zinc-blende GaAs (F-43m, no. 216), W_i center, charge +3, spin 3/2, about Td symmetry, nucleus: As with 4 Ga at 2.45 to 2.47 Å, 6.33 Å from the atom with the most spin, mean of 24 alike by r²SCAN on HSE06 geometries => quadrupole coupling constant e²qQ/h of ⁷⁵As 12.6 MHz, Voronoi spin population of the atom 0.003 electrons